Computed values

Task: estimate the DFT-r2SCAN result for Hf₂Rh₅Sb (space group Pbam).
Answer: states at Fermi level with spin-orbit coupling 0.06 per eV per atom

Task: estimate the DFT-r2SCAN result for Y₄Ir₂InGe₄ (space group C2/m).
Answer: states at Fermi level with spin-orbit coupling 0.51 per eV per atom

Q: What does r2SCAN+rVV10 give for TlCe₂S₆ (space group Immm)?
A: The states at Fermi level with spin-orbit coupling is 0.53 per eV per atom.

Q: What does DFT-r2SCAN give for SrPtAuSn₂ (space group P4/nmm)?
A: The states at Fermi level with spin-orbit coupling is 0.38 per eV per atom.